Simulation summary

## amorphous InGaZnO4, O atom (bonded to 2 Ga and 2 Zn; 3.14 Å from the defect) at an O vacancy (charge 0; the missing O was bonded to 1 In and 3 Ga; nearest metals Ga at 1.8 Å, Ga at 2.3 Å, Ga at 2.3 Å, In at 2.4 Å and Ga at 3.6 Å)
HSE06 on r2SCAN geometries results
remark: such values missed their lab check; a learned potential made the glass; it may ionize in a larger cell
¹⁷O quadrupole coupling C_Q (eQV_zz/h): -4.43 MHz

## amorphous indium gallium zinc oxide with an atomic ratio of In:Ga:Zn = 4:2:3, O atom (bonded to 1 In, 2 Ga and 1 Zn at 1.85 to 2.32 Å), defect-free, quenched sample 1
r2SCAN with semicore states results
remark: such values missed their lab check; a learned potential made the glass
¹⁷O quadrupole coupling C_Q (eQV_zz/h): 3.86 MHz

## amorphous indium gallium zinc oxide with an atomic ratio of In:Ga:Zn = 1:1:2, O atom (bonded to 1 In and 2 Zn at 1.82 to 2.05 Å), defect-free, quenched sample 4
HSE06 on r2SCAN geometries results
remark: such values missed their lab check; a learned potential made the glass
¹⁷O quadrupole coupling C_Q (eQV_zz/h): 5.26 MHz

## amorphous indium gallium zinc oxide with an atomic ratio of In:Ga:Zn = 2:1:1, O atom (neighbours In at 2.06 Å (which has 5 O), In at 2.13 Å (4 O), In at 2.25 Å (6 O), In at 2.38 Å (5 O); 2.56 Å from the defect) at interstitial H (charge -1; as H on metal; nearest metals In at 1.9 Å, In at 2.0 Å, Ga at 3.2 Å, Ga at 3.3 Å and In at 3.3 Å)
LAK on r2SCAN geometries results
remark: such values missed their lab check; a learned potential made the glass; usually not the lowest form at this charge
¹⁷O quadrupole coupling C_Q (eQV_zz/h): 1.45 MHz
electric field gradient asymmetry parameter: 0.30

## a-InZnO (In:Zn = 1:2), O atom (bonded to 1 In and 3 Zn at 1.91 to 2.12 Å), defect-free, quenched sample 2
HSE06 on r2SCAN geometries results
remark: such values missed their lab check; a learned potential made the glass
¹⁷O quadrupole coupling C_Q (eQV_zz/h): 2.37 MHz

## amorphous In-Ga-Zn oxide (In:Ga:Zn = 2:3:1), O atom (bonded to 1 In, 1 Ga and 1 Zn; 3.79 Å from the defect) at an O vacancy holding one H (charge -1; as H on metal; the missing O was bonded to 2 In, 1 Ga and 1 Zn; nearest metals In at 1.5 Å, In at 1.8 Å, In at 2.6 Å, In at 2.8 Å and Ga at 3.4 Å)
HSE06 on r2SCAN geometries results
remark: such values missed their lab check; a learned potential made the glass; metals trap two of the electrons, and in HSE06 such forms are almost never as stable as charge +1
¹⁷O quadrupole coupling C_Q (eQV_zz/h): -5.07 MHz

## amorphous In-Ga oxide (In:Ga = 1:1), O atom (bonded to 2 In and 2 Ga; 3.58 Å from the defect) at an O vacancy holding two H (charge +2; as one H on metal and a hydroxyl; the missing O was bonded to 1 In and 2 Ga; nearest metals In at 2.0 Å, Ga at 2.2 Å, Ga at 2.2 Å, Ga at 3.2 Å and In at 3.3 Å)
r²SCAN results
remark: such values missed their lab check; a learned potential made the glass; the structure isn't a minimum in HSE06
¹⁷O quadrupole coupling C_Q (eQV_zz/h): 4.06 MHz
electric field gradient asymmetry parameter: 0.53

## amorphous indium gallium zinc oxide with an atomic ratio of In:Ga:Zn = 2:1:3, O atom (bonded to 1 Ga and 3 Zn; 3.46 Å from the defect) at interstitial H (charge -1; as H on metal; nearest metals Zn at 1.6 Å, Zn at 1.9 Å, Zn at 2.8 Å, Zn at 3.0 Å and In at 3.1 Å)
HSE06 on r2SCAN geometries results
remark: such values missed their lab check; a learned potential made the glass; the structure isn't a minimum in HSE06; usually not the lowest form at this charge
¹⁷O quadrupole coupling C_Q (eQV_zz/h): -2.64 MHz

## amorphous In-Ga-Zn oxide (In:Ga:Zn = 5:1:3), O atom (bonded to 1 In and 2 Ga; 3.15 Å from the defect) at an O vacancy (charge +2; the missing O was bonded to 1 In, 1 Ga and 2 Zn; nearest metals Zn at 2.0 Å, Zn at 2.3 Å, In at 2.6 Å, Ga at 2.9 Å and Ga at 3.2 Å)
LAK on r2SCAN geometries results
remark: such values missed their lab check; a learned potential made the glass; includes a lasting rearrangement of the glass
¹⁷O quadrupole coupling C_Q (eQV_zz/h): 4.60 MHz

## amorphous indium gallium zinc oxide with an atomic ratio of In:Ga:Zn = 2:1:2, O atom (bonded to 2 Ga and 1 Zn at 1.86 to 1.99 Å), defect-free, quenched sample 1
HSE06 on r2SCAN geometries results
remark: such values missed their lab check; a learned potential made the glass; the sign means little, as η is near 1
¹⁷O quadrupole coupling C_Q (eQV_zz/h): 4.12 MHz

## amorphous In-Ga-Zn oxide (In:Ga:Zn = 3:1:1), O atom (bonded to 2 In, 1 Ga and 1 Zn; 3.96 Å from the defect) at interstitial H (charge -1; as a hydroxyl; nearest metals In at 2.4 Å, In at 2.5 Å, In at 2.9 Å, Ga at 2.9 Å and Ga at 3.3 Å)
r²SCAN results
remark: such values missed their lab check; a learned potential made the glass; metals trap two of the electrons, and in HSE06 such forms are almost never as stable as charge +1; the sign means little, as η is near 1
¹⁷O quadrupole coupling C_Q (eQV_zz/h): -1.19 MHz
electric field gradient asymmetry parameter: 0.90

## amorphous Ga2O3, O atom (bonded to 3 Ga; 3.83 Å from the defect) at interstitial H (charge +1; as a hydroxyl; nearest metals Ga at 2.5 Å, Ga at 2.6 Å, Ga at 2.9 Å, Ga at 3.0 Å and Ga at 3.3 Å)
r²SCAN results
remark: such values missed their lab check; a learned potential made the glass
¹⁷O quadrupole coupling C_Q (eQV_zz/h): 4.24 MHz
electric field gradient asymmetry parameter: 0.72

## a-In2O3, O atom (bonded to 4 In; 2.81 Å from the defect) at interstitial H (charge +1; as a hydroxyl; nearest metals In at 2.4 Å, In at 2.4 Å, In at 2.8 Å, In at 2.9 Å and In at 3.3 Å)
LAK on r2SCAN geometries results
remark: such values missed their lab check; a learned potential made the glass
¹⁷O quadrupole coupling C_Q (eQV_zz/h): 2.30 MHz

## amorphous Ga-Zn oxide (Ga:Zn = 1:1), O atom (bonded to 1 Ga and 3 Zn; 2.81 Å from the defect) at an O vacancy holding one H (charge -1; as H on metal; the missing O was bonded to 2 Ga and 2 Zn; nearest metals Ga at 1.3 Å, Zn at 1.8 Å, Zn at 2.1 Å, Zn at 3.2 Å and Zn at 3.4 Å)
HSE06 on r2SCAN geometries results
remark: such values missed their lab check; a learned potential made the glass; metals trap two of the electrons, and in HSE06 such forms are almost never as stable as charge +1
¹⁷O quadrupole coupling C_Q (eQV_zz/h): 2.66 MHz

## amorphous indium gallium zinc oxide with an atomic ratio of In:Ga:Zn = 10:1:1, O atom (neighbours Zn at 2.02 Å (which has 5 O), In at 2.12 Å (5 O), In at 2.19 Å (6 O), In at 2.23 Å (6 O); 2.54 Å from the defect) at an O vacancy (charge 0; the missing O was bonded to 4 In; nearest metals In at 1.7 Å, In at 2.3 Å, In at 2.6 Å, In at 2.7 Å and Ga at 3.4 Å)
HSE06 on r2SCAN geometries results
remark: such values missed their lab check; a learned potential made the glass; it may ionize in a larger cell
¹⁷O quadrupole coupling C_Q (eQV_zz/h): -1.53 MHz
electric field gradient asymmetry parameter: 0.59

## a-InGaO (In:Ga = 1:5), O atom (bonded to 3 Ga; 3.00 Å from the defect) at interstitial H (charge +1; as a hydroxyl; nearest metals Ga at 2.4 Å, Ga at 2.5 Å, In at 2.7 Å, Ga at 2.8 Å and Ga at 3.0 Å)
LAK on r2SCAN geometries results
remark: such values missed their lab check; a learned potential made the glass
¹⁷O quadrupole coupling C_Q (eQV_zz/h): 5.08 MHz

## a-InZnO (In:Zn = 2:1), O atom (of a hydroxyl; neighbours Zn at 2.02 Å (which has 4 O), Zn at 2.13 Å (5 O), In at 2.24 Å (6 O); H at 0.982 Å; 0.98 Å from the defect) at interstitial H (charge +1; as a hydroxyl; nearest metals Zn at 2.3 Å, In at 2.6 Å, In at 2.6 Å, Zn at 2.6 Å and In at 2.9 Å)
r²SCAN results
remark: such values missed their lab check; a learned potential made the glass
¹⁷O quadrupole coupling C_Q (eQV_zz/h): -4.42 MHz
electric field gradient asymmetry parameter: 0.35

## a-InZnO (In:Zn = 5:1), O atom (bonded to 3 In; 3.74 Å from the defect) at interstitial H (charge +1; as a hydroxyl; nearest metals In at 2.6 Å, In at 2.7 Å, In at 2.9 Å, In at 3.0 Å and In at 3.2 Å)
r²SCAN results
remark: such values missed their lab check; a learned potential made the glass
¹⁷O quadrupole coupling C_Q (eQV_zz/h): 4.57 MHz
electric field gradient asymmetry parameter: 0.78

## amorphous In-Ga-Zn oxide (In:Ga:Zn = 2:2:1), O atom (bonded to 1 In, 1 Ga and 1 Zn; to 1 In, 1 Ga and 2 Zn without the defect; 3.66 Å from the defect) at interstitial H (charge -1; as a hydroxyl; nearest metals Zn at 2.3 Å, Zn at 2.4 Å, Ga at 2.7 Å, Zn at 2.7 Å and Ga at 2.7 Å)
HSE06 on r2SCAN geometries results
remark: such values missed their lab check; a learned potential made the glass; the structure isn't a minimum in HSE06; metals trap two of the electrons, and in HSE06 such forms are almost never as stable as charge +1
¹⁷O quadrupole coupling C_Q (eQV_zz/h): 6.13 MHz

## amorphous indium gallium zinc oxide with an atomic ratio of In:Ga:Zn = 1:4:1, O atom (bonded to 1 In and 2 Ga at 1.83 to 2.02 Å), defect-free, quenched sample 1
r²SCAN results
remark: such values missed their lab check; a learned potential made the glass
¹⁷O quadrupole coupling C_Q (eQV_zz/h): 5.10 MHz
electric field gradient asymmetry parameter: 0.59

## a-InZnO (In:Zn = 1:3), O atom (bonded to 2 In and 2 Zn; 3.73 Å from the defect) at an O vacancy holding two H (charge +2; as one H on metal and a hydroxyl; the missing O was bonded to 1 In and 3 Zn; nearest metals Zn at 1.9 Å, Zn at 1.9 Å, In at 2.4 Å, Zn at 2.5 Å and Zn at 3.0 Å)
HSE06 on r2SCAN geometries results
remark: such values missed their lab check; a learned potential made the glass
¹⁷O quadrupole coupling C_Q (eQV_zz/h): 3.37 MHz

## a-InZnO (In:Zn = 1:5), O atom (bonded to 1 In and 3 Zn at 2.00 to 2.16 Å), defect-free, quenched sample 1
LAK on r2SCAN geometries results
remark: such values missed their lab check; a learned potential made the glass
¹⁷O quadrupole coupling C_Q (eQV_zz/h): 1.89 MHz

## a-GaZnO (Ga:Zn = 1:2), O atom (bonded to 1 Ga and 2 Zn; 2.88 Å from the defect) at interstitial H (charge +1; as a hydroxyl; nearest metals Ga at 2.4 Å, Zn at 2.5 Å, Zn at 2.5 Å, Zn at 2.6 Å and Zn at 2.8 Å)
LAK on r2SCAN geometries results
remark: such values missed their lab check; a learned potential made the glass; includes a lasting rearrangement of the glass
¹⁷O quadrupole coupling C_Q (eQV_zz/h): 4.46 MHz

## amorphous indium gallium zinc oxide with an atomic ratio of In:Ga:Zn = 3:2:1, O atom (bonded to 1 In and 2 Ga; 3.66 Å from the defect) at an O vacancy (charge 0; the missing O was bonded to 2 In and 1 Ga; nearest metals In at 1.8 Å, In at 2.3 Å, Ga at 2.6 Å, Ga at 3.0 Å and Ga at 3.3 Å)
LAK on r2SCAN geometries results
remark: such values missed their lab check; a learned potential made the glass; it may ionize in a larger cell
¹⁷O quadrupole coupling C_Q (eQV_zz/h): 4.63 MHz